According to r²SCAN+rVV10, monoclinic Ta3Te5 (C2/m) has a formation energy of -0.39 eV per atom.
At the r2SCAN level, trigonal LiHoCdP2 (P-3m1) shows a formation energy of -1.04 eV per atom.
According to r²SCAN+rVV10, orthorhombic Rh2Pd3Bi4 (Pmmn) has a formation energy of -0.20 eV per atom.
At the r2SCAN level, monoclinic Ge2NbO6 (C2/m) shows a formation energy of -2.14 eV per atom.
According to r²SCAN+U, orthorhombic YNiO(BO3) (Pnma) has a formation energy of -2.71 eV per atom.
According to r²SCAN+rVV10, monoclinic LaAg3SnO5 (P21) has a formation energy of -1.56 eV per atom.
At the r²SCAN+rVV10 level, orthorhombic GaSnNO4 (Pmn21) shows a formation energy of -1.60 eV per atom.
At the r2SCAN level, trigonal Mg4SnB2 (P-3m1) shows a formation energy of -0.06 eV per atom.
At the r2SCAN level, tetragonal ScPtZn2 (P4/mmm) shows a formation energy of -0.64 eV per atom.
At the r2SCAN level, YMn4C4 (I4/m) shows a formation energy of -0.12 eV per atom.
According to r2SCAN, rhombohedral Pt3C (R-3m) has a formation energy of 0.17 eV per atom.
At the r2SCAN level, trigonal InMoO (P-3) shows a formation energy of -1.01 eV per atom.
At the r²SCAN+rVV10 level, MnRh3Sb4 (P63/mmc) shows a formation energy of -0.38 eV per atom.
At the r2SCAN level, orthorhombic Mo4Ir5Ge (Cmcm) shows a formation energy of -0.28 eV per atom.
According to r²SCAN+rVV10, orthorhombic Cu3As2 (Cmcm) has a formation energy of 0.08 eV per atom.
At the r²SCAN+rVV10 level, rhombohedral Ca4TeSe3 (R-3m) shows a formation energy of -2.22 eV per atom.
At the r2SCAN level, tetragonal LiCo2Rh (P4mm) shows a formation energy of 0.07 eV per atom.
At the r2SCAN level, tetragonal KSr5Ti4V2N12 (P4mm) shows a formation energy of -1.43 eV per atom.
At the r²SCAN+U level, triclinic Sr3Cu2Tc3O10 (P-1) shows a formation energy of -2.12 eV per atom.
According to r²SCAN+U, monoclinic CaNiScO4 (P21/c) has a formation energy of -2.68 eV per atom.
According to r2SCAN, trigonal ZnScO (P3) has a formation energy of -2.22 eV per atom.
Experimentally, LuOCl (phase not stated) has a formation enthalpy of -227 kcal/mol (298 K). At the rev-vdW-DF2 level, tetragonal lutetium oxychloride (LuOCl) (P4/nmm) shows a formation energy of -3.18 eV per atom.
At the r2SCAN level, tetragonal Mn4OsPd3 (I4mm) shows a formation energy of -0.21 eV per atom.
According to r2SCAN, monoclinic pentavanadium octasulfide (V5S8) (C2/m) has a formation energy of -1.20 eV per atom.
According to HSE06+D3, Mn3Te2Cl4 (Pnnm) has a formation energy of -1.26 eV per atom.
At the r²SCAN+rVV10 level, monoclinic ZrAu2AsP (P21/m) shows a formation energy of -0.59 eV per atom.
According to r²SCANh, orthorhombic Mn2BO4 (Pnma) has a formation energy of -2.30 eV per atom.
At the r²SCAN+rVV10 level, monoclinic AlSn2Se5F (P2/m) shows a formation energy of -1.02 eV per atom.
According to r2SCAN, rhombohedral Nb3WC4 (R-3m) has a formation energy of -0.37 eV per atom.
At the r²SCAN+rVV10 level, orthorhombic K5NaHg3PbSn2 (Amm2) shows a formation energy of -0.29 eV per atom.
At the r2SCAN level, tetragonal Li4OCl2 (I4/mmm) shows a formation energy of -2.02 eV per atom.
At the r2SCAN level, YFeCo4 (F-43m) shows a formation energy of -0.01 eV per atom.